Calculated properties

r2SCAN on r2SCAN+rVV10 geometries predicts that a Cl atom (bonded to W) of intact adsorbed WOCl4 on clean Mo(110) (coverage 0.89 per nm²) (remark: partly dissociated, with a bond stretched by over 18%; at best metastable, as a reacted form is lower) has a Bader charge of Cl (ground state) of -0.58 e. DD-r2SCAN gives the B_Ga-Li_Ga associate in gallium mononitride (GaN) (net spin 0 μB at charge 0 and 1 μB at charge -1) (remark: the same atoms are lower as another defect) a transition level above valence band (0/-1) of 0.71 eV and a transition level below conduction band (0/-1) of 2.98 eV. binary-encounter-Bethe (BEB) theory on Hartree-Fock orbitals with an ωB97M-V threshold gives gaseous ZrH(vinyl)3 (name: hydridotrivinylzirconium) (remark: not checked against measurements) a peak total electron-impact ionization cross section of 19.6 Å² and an electron energy at the peak of the ionization cross section of 70 eV. PBEsol on rescaled r2SCAN geometries predicts that a free-standing [110] nanowire (d = 1.46 nm) of platinum dialuminide (PtAl2) (Fm-3m) (41 atoms per repeat, as Al27Pt14, 300 K, current along the wire) (remark: not checked against measurements) has a ballistic conductance of 9.12 G₀, a ballistic conductance per cross-sectional area of 0.421 ×10¹⁵ S/m², a ratio to the bulk's ballistic conductance per area of 0.473 and a ratio to the bulk's conductivity (at the same constant relaxation time) of 0.304. RPBE ΔSCF on r2SCAN+rVV10 geometries gives an As atom (bonded to 3 H, and to Co of the surface) of intact adsorbed AsH3 on bare Co(0001) (coverage 1.19 per nm²) (remark: not checked against measurements; at best metastable, as a reacted form is lower) a core-level As 3d5/2 binding-energy shift (relative to As bonded to 3 H in gaseous AsH3, after adding the adsorbate-free surface's work function) of -1.70 eV. r2SCAN-D4//ωB97X-D3(BJ) gives the gas-phase dissociative ionization e⁻ + MgCpPh → MgCp⁺ + Ph + 2 e⁻ (remark: not checked against measurements) a thermochemical threshold energy at 0 K of 9.47 eV. HSE06 ΔSCF on r2SCAN+rVV10 geometries predicts that a surface O atom (bonded to 2 Hf, and to Ti of the adsorbate; 0.8 Å below the adsorbate-free surface's top heavy atom; one of 2 alike) beside the adsorbed product of the step O-H* + Ti(OiPr)4 → O-Ti(OiPr)3* + iPrOH on hydroxylated m-HfO2(001) at a bridging OH coverage of 7.6 nm⁻² (coverage 0.95 per nm²) (remark: its lab check passed, but had no case like this; the product may have lower forms) has a core-level O 1s binding energy (from the vacuum level of the adsorbate-free surface, calibrated to one measured line) of 534.84 eV and a core-level O 1s binding-energy shift (relative to the substrate's own line) of -0.47 eV. ωB97M-V/SMD//B3LYP-D4 gives acidic Sn–O hydrolysis (cluster: Sn(OH)3-OSn(OH)3, model for: SnO2, etchant: aq. H3O⁺) (6 further explicit waters, etchant at 1 mol/L, hydrolysis) (remark: this method missed its lab check; the change with temperature is unreliable; the metal has fewer neighbors than in many solids, so may react far more easily than its film; the metal may hold too few waters; ωB97M-V's barriers on metals are below measured ones; forms with a further bridge, which can be much lower, were left out) a Gibbs energy barrier at 80 °C (largest rise from the reactants or any minimum reached first) of 63.1 kJ/mol, a log10 of the Eyring rate per bond in s⁻¹ (80 °C, 1 mol/L of etchant) of 3.5, a Gibbs energy barrier at 160 °C (largest rise from the reactants or any minimum reached first) of 64.6 kJ/mol and a log10 of the Eyring rate per bond in s⁻¹ (160 °C, 1 mol/L of etchant) of 5.2.